At the SevenNet-l3i5+D3(BJ) (machine-learned potential) level, Li_i^0 in CdZn5S6 (P3m1) (36-atom simulation cell, with respect to the elemental phases) shows a ΔEf of -0.64 eV.